Calculated properties

clean Ge(100)-p(2×2) surface with asymmetric dimers, C atom (bonded to 3 H and N; one of 6 alike) of intact adsorbed HfCp(NMe2)3, coverage 0.78 per nm²
functional: r2SCAN on r2SCAN+rVV10 geometries
remark: partly dissociated, with a bond stretched by over 18%
ground-state Bader charge of C: 0.34 e
Bader charge of C with the core hole (hole charge included): -0.78 e
adsorbate Bader electron gain in the core-hole state (overstates charge transfer): 0.19
range (max − min) of C 1s shifts over like atoms in the initial-state approximation: 0.58 eV

HfZrO4 in Pc, Ga on Hf's site next to a vacancy of O, on the O site with 2 Hf + 1 Zr neighbours at a mean 2.11 Å, net spin 0 μB at charge -1 and 1 μB at charge -2
functional: HSE06
remark: such energies were too low in their lab check
Franck-Condon photoionization energy for electron release from charge -2: 1.40 eV

amorphous In-Zn oxide (In:Zn = 2:1), O atom (bonded to 3 In and 1 Zn; 3.77 Å from the defect) at an O vacancy holding one H (charge -1; as H on metal; the missing O was bonded to 2 In and 1 Zn; nearest metals In at 1.4 Å, In at 2.0 Å, Zn at 3.1 Å, Zn at 3.2 Å and In at 3.7 Å)
functional: r2SCAN
remark: such values missed their lab check; a learned potential made the glass; metals trap two of the electrons, and in HSE06 such forms are almost never as stable as charge +1; includes a lasting rearrangement of the glass; the sign means little, as η is near 1
¹⁷O QCC (C_Q): 3.30 MHz
quadrupolar asymmetry parameter ηQ: 0.95

rock-salt MgO with 2 Ge for Mg and 2 Mg vacancies in 16 formula units, lowest arrangement found, stress-free, space group P4mm, pseudocubic axes a ≤ b ≤ c
functional: PBEsol on r2SCAN+rVV10 geometries
remark: not checked against measurements
average a-axis dynamical effective charge of oxygen: -2.03 e
avg. O Born effective charge (BEC, bb component): -1.90 e
mean oxygen Born dynamical charge along c: -1.90 e